{"formula": "Fe1 Mo4 Ta5", "sg": "P4/mmm", "case": "neutral Mo vacancy defect (v_Mo) (8-fold site), 40-site supercell", "xc": "r²SCAN", "mean outward displacement of first-shell atoms from the defect site [Å]": -0.020, "maximum displacement of a host atom from its unrelaxed position [Å]": 0.028}
{"formula": "C2 Si1 V1", "sg": "P3m1", "case": "neutral C vacancy defect (Va_C) (site 4 of 6), 48-site supercell", "xc": "r²SCAN", "mean outward displacement of first-shell atoms from the defect site [Å]": -0.193, "maximum displacement of a host atom from its unrelaxed position [Å]": 0.481}
{"formula": "As1 Cs1 H2", "sg": "Cm", "case": "neutral As vacancy defect (v_As), 48-site supercell", "xc": "GGA-PBEsol", "remark": "doubtful: a label or description may not fit the structure that was computed", "mean outward displacement of first-shell atoms from the defect site [Å]": -0.760}
{"formula": "In7P5Sb2", "sg": "R3m", "case": "neutral P vacancy (site 4 of 5), 42-atom cell", "xc": "r²SCAN", "mean outward displacement of first-shell atoms from the defect site [Å]": -0.282, "maximum displacement of a host atom from its unrelaxed position [Å]": 0.467}
{"formula": "Mg3CdZn2O6", "sg": "C222", "case": "neutral Mg vacancy (site 1 of 2), 48-atom cell", "xc": "r²SCAN", "mean outward displacement of first-shell atoms from the defect site [Å]": 0.286, "maximum displacement of a host atom from its unrelaxed position [Å]": 0.312}
{"formula": "Au1 La2 Rh3", "sg": "R3̄m", "case": "neutral Au vacancy defect (v_Au), 24-site supercell", "xc": "r²SCAN", "mean outward displacement of first-shell atoms from the defect site [Å]": -0.029, "maximum displacement of a host atom from its unrelaxed position [Å]": 0.105}
{"formula": "Ru1 Si1 Ta1", "sg": "P2₁/m", "case": "neutral Ru-on-Si antisite (Ru_Si) (next to 3 Ru and 6 Ta), 36-site supercell", "xc": "r²SCAN", "mean outward displacement of first-shell atoms from the defect site [Å]": 0.028, "maximum displacement of a host atom from its unrelaxed position [Å]": 0.058}
{"formula": "Cd5 Mg1 Te6", "sg": "P2", "case": "neutral Mg-on-Cd antisite (Mg_Cd) (site 1 of 3), 24-site supercell", "xc": "r²SCAN", "mean outward displacement of first-shell atoms from the defect site [Å]": -0.035, "maximum displacement of a host atom from its unrelaxed position [Å]": 0.039}
{"formula": "Ba1 Ni2 O7 Sn2", "sg": "I4/mmm", "case": "neutral O vacancy defect (v_O) (3-fold site), 24-site supercell", "xc": "GGA-PBEsol", "remark": "not the ground state", "mean outward displacement of first-shell atoms from the defect site [Å]": -0.100, "maximum displacement of a host atom from its unrelaxed position [Å]": 0.363}
{"formula": "TaRu2RhAl2", "sg": "P4mm", "case": "neutral Rh-on-Al antisite (next to 5 Al, 4 Rh, 4 Ru and 1 Ta), 48-atom cell", "xc": "r²SCAN", "mean outward displacement of first-shell atoms from the defect site [Å]": 0.011, "maximum displacement of a host atom from its unrelaxed position [Å]": 0.101}
{"formula": "Mg2SnSiN4", "sg": "P21", "case": "neutral N vacancy (site 1 of 4), 32-atom cell", "xc": "HSE", "mean outward displacement of first-shell atoms from the defect site [Å]": -0.030, "maximum displacement of a host atom from its unrelaxed position [Å]": 0.172}
{"formula": "GaAl5As5Sb", "sg": "P3m1", "case": "neutral Al-on-Ga antisite, 48-atom cell", "xc": "r²SCAN", "mean outward displacement of first-shell atoms from the defect site [Å]": -0.001, "maximum displacement of a host atom from its unrelaxed position [Å]": 0.007}
{"formula": "Ag1 Al3 Ni1", "sg": "R3m", "case": "neutral Ni-on-Al antisite (Ni_Al) (next to 3 Ni), 35-site supercell", "xc": "r²SCAN", "remark": "doubtful: a label or description may not fit the structure that was computed", "mean outward displacement of first-shell atoms from the defect site [Å]": -0.108}
{"formula": "Ti2CN", "sg": "P-1", "case": "neutral C vacancy (site 1 of 2), 24-atom cell", "xc": "r²SCAN", "mean outward displacement of first-shell atoms from the defect site [Å]": 0.074, "maximum displacement of a host atom from its unrelaxed position [Å]": 0.090}
{"formula": "Ag1 S2 Se1 Y4", "sg": "P2/m", "case": "neutral Se-on-S antisite (Se_S) (site 1 of 2), 32-site supercell", "xc": "r²SCAN", "mean outward displacement of first-shell atoms from the defect site [Å]": 0.070, "maximum displacement of a host atom from its unrelaxed position [Å]": 0.080}
{"formula": "P2 Sb1 Sr4", "sg": "I4̄2d", "case": "neutral P-on-Sb antisite (P_Sb), 28-site supercell", "xc": "r²SCAN", "mean outward displacement of first-shell atoms from the defect site [Å]": -0.125, "maximum displacement of a host atom from its unrelaxed position [Å]": 0.214}
{"formula": "Cu3 Ni3 Sn2", "sg": "Pmmm", "case": "neutral Ni vacancy defect (v_Ni) (next to 6 Cu, 2 Ni and 4 Sn), 32-site supercell", "xc": "r²SCAN", "mean outward displacement of first-shell atoms from the defect site [Å]": 0.006, "maximum displacement of a host atom from its unrelaxed position [Å]": 0.121}
{"formula": "Cs1 F3 In1", "sg": "R3̄", "case": "neutral F vacancy defect (v_F), 30-site supercell", "xc": "r²SCAN", "mean outward displacement of first-shell atoms from the defect site [Å]": -0.312, "maximum displacement of a host atom from its unrelaxed position [Å]": 0.432}
{"formula": "Al2 In2 N3 Sb1", "sg": "Pm", "case": "neutral In vacancy defect (v_In) (site 2 of 4), 32-site supercell", "xc": "r²SCAN", "mean outward displacement of first-shell atoms from the defect site [Å]": 0.271}
{"formula": "Sc4InBiO", "sg": "P21/m", "case": "neutral Sc vacancy (site 3 of 3), 28-atom cell", "xc": "r²SCAN", "mean outward displacement of first-shell atoms from the defect site [Å]": 0.074, "maximum displacement of a host atom from its unrelaxed position [Å]": 0.273}
{"formula": "KCu4S3", "sg": "P4/mmm", "case": "neutral Cu vacancy, 32-atom cell", "xc": "GGA-PBEsol", "mean outward displacement of first-shell atoms from the defect site [Å]": -0.068, "maximum displacement of a host atom from its unrelaxed position [Å]": 0.150}
{"formula": "In5 Rh2 Zn1", "sg": "P4₂/m", "case": "neutral In vacancy defect (v_In) (2-fold site), 32-site supercell", "xc": "r²SCAN", "mean outward displacement of first-shell atoms from the defect site [Å]": 0.102, "maximum displacement of a host atom from its unrelaxed position [Å]": 0.264}
{"formula": "Sn3GeO8", "sg": "Pmmm", "case": "neutral O vacancy (site 1 of 4), 24-atom cell", "xc": "r²SCAN", "mean outward displacement of first-shell atoms from the defect site [Å]": -0.037, "maximum displacement of a host atom from its unrelaxed position [Å]": 0.119}
{"formula": "Al1 Pt1 Tc1 Ti1", "sg": "F4̄3m", "case": "neutral Ti-on-Pt antisite (Ti_Pt), 32-site supercell", "xc": "r²SCAN", "mean outward displacement of first-shell atoms from the defect site [Å]": 0.021, "maximum displacement of a host atom from its unrelaxed position [Å]": 0.033}
{"formula": "CaAgZnSi2", "sg": "I-4m2", "case": "neutral Ag vacancy, 25-atom cell", "xc": "r²SCAN", "mean outward displacement of first-shell atoms from the defect site [Å]": -0.098, "maximum displacement of a host atom from its unrelaxed position [Å]": 0.102}
{"formula": "Ag3 In1 Zn3", "sg": "P6₃/m", "case": "neutral Ag vacancy defect (v_Ag), 28-site supercell", "xc": "r²SCAN", "mean outward displacement of first-shell atoms from the defect site [Å]": -0.055, "maximum displacement of a host atom from its unrelaxed position [Å]": 0.241}
{"formula": "As2 Ga3 P1", "sg": "P3m1", "case": "neutral As vacancy defect (v_As) (site 1 of 4), 36-site supercell", "xc": "r²SCAN", "mean outward displacement of first-shell atoms from the defect site [Å]": -0.241, "maximum displacement of a host atom from its unrelaxed position [Å]": 0.335}
{"formula": "CsK2PdF5", "sg": "P4/mbm", "case": "neutral Cs-on-K antisite, 36-atom cell", "xc": "HSE", "mean outward displacement of first-shell atoms from the defect site [Å]": 0.136, "maximum displacement of a host atom from its unrelaxed position [Å]": 0.198}
{"formula": "Hf1 N6 Ti4 Zr1", "sg": "P3m1", "case": "neutral Hf-on-Ti antisite (Hf_Ti) (site 1 of 4), 48-site supercell", "xc": "r²SCAN", "mean outward displacement of first-shell atoms from the defect site [Å]": 0.040, "maximum displacement of a host atom from its unrelaxed position [Å]": 0.056}
{"formula": "As1 Nb1 O4", "sg": "Pc", "case": "neutral As-on-Nb antisite (As_Nb), 24-site supercell", "xc": "HSE", "mean outward displacement of first-shell atoms from the defect site [Å]": -0.122, "maximum displacement of a host atom from its unrelaxed position [Å]": 0.270}
{"formula": "Hf1 Pb1 Se4 Tl2", "sg": "C2/c", "case": "neutral Pb vacancy defect (v_Pb), 32-site supercell", "xc": "r²SCAN", "mean outward displacement of first-shell atoms from the defect site [Å]": -0.002, "maximum displacement of a host atom from its unrelaxed position [Å]": 0.301}
{"formula": "Al1 In2 N7 Sc4", "sg": "Imm2", "case": "neutral N vacancy defect (v_N) (site 1 of 7), 28-site supercell", "xc": "r²SCAN", "mean outward displacement of first-shell atoms from the defect site [Å]": 0.042, "maximum displacement of a host atom from its unrelaxed position [Å]": 0.123}